First-principles data

## four-coordinate vacancy in HfO₂ at a relative chemical potential Δμ(O) of −2.6 eV
VASP (HSE06 single points, Freysoldt) results
E_relax for the first trapped electron: 1.39 eV
optical trap energy of the first electron: 3.81 eV
binding energy (BE): 0.000 eV